Simulation summary

[r²SCAN] Hf₃Cu (#123): cell length a = 3.150 angstrom, lattice parameter c = 7.836 angstrom, density ρ = 12.79 g/cm3, average nearest-neighbour interatomic distance = 2.896 angstrom, smallest interatomic separation = 2.821 angstrom
[r²SCAN] Ti₄NbC₃N₂ (#166): cell length a = 3.055 angstrom, lattice parameter c = 37.51 angstrom
[r²SCAN] MgScInS₄ (#74), substitutional As on the S site (next to 1 In, 2 Mg and 1 Sc), 1-in-16 replacement: cell length a = 7.507 angstrom, cell parameter along the b axis = 7.647 angstrom, lattice parameter c = 10.80 angstrom, average nearest-neighbor distance at the 4-coordinate dopant site = 2.677 angstrom, ΔV_atom/V_atom = 1.380 %
[r²SCAN] Y₃BiO₃ (#2), substitutional S on the O site (site 3 of 3), 1-in-12 replacement: cell length a = 3.950 angstrom, cell parameter along the b axis = 6.849 angstrom, lattice parameter c = 10.71 angstrom, average nearest-neighbor distance at the 4-coordinate dopant site = 2.690 angstrom, ΔV_atom/V_atom = 3.197 %
[r²SCAN] Ca₈Pt₅Au (#82), substitutional Sc on the Ca site (3-fold site), 1-in-16 replacement: cell length a = 8.755 angstrom, lattice parameter c = 8.736 angstrom, average nearest-neighbor distance at the 3-coordinate dopant site = 2.685 angstrom, ΔV_atom/V_atom = -0.898 %
[r²SCAN] KHgC₂N₂I (#63), substitutional Ba on the K site, 1-in-6 replacement (remark: doubtful): cell length a = 4.361 angstrom, cell parameter along the b axis = 16.05 angstrom, lattice parameter c = 9.984 angstrom
[r²SCAN] NiAuCu₂Zn₄ (#166): cell length a = 4.178 angstrom, lattice parameter c = 20.80 angstrom
[r2SCAN+rVV10] PtN2O2 (R-3m), Co substituting for Pt, 1 in 7: cell length a = 3.121 angstrom, lattice parameter c = 23.73 angstrom, average nearest-neighbor distance at the 6-coordinate dopant site = 2.014 angstrom, ΔV_atom/V_atom = -0.309 %
[r²SCAN] Y₄PdGa₁₂ (#229): cell length a = 8.581 angstrom
[r²SCAN] IrWO₅ (#6), substitutional P on the O site (next to 1 Ir and 1 W), 1-in-20 replacement: cell length a = 3.898 angstrom, cell parameter along the b axis = 3.756 angstrom, lattice parameter c = 6.694 angstrom, average nearest-neighbor distance at the 2-coordinate dopant site = 2.106 angstrom, ΔV_atom/V_atom = 3.140 %
[r²SCAN] Sc₂PBi (#194): cell length a = 3.925 angstrom, lattice parameter c = 13.57 angstrom, density ρ = 6.052 g/cm3, average nearest-neighbour interatomic distance = 2.758 angstrom, smallest interatomic separation = 2.678 angstrom
[HSE06] Cd₆SnSi₅P₉As₃ (#1), long dopant–dopant distance: cell length a = 10.60 angstrom, cell parameter along the b axis = 10.62 angstrom, lattice parameter c = 11.61 angstrom, minimum distance between the two tin atoms = 6.740 angstrom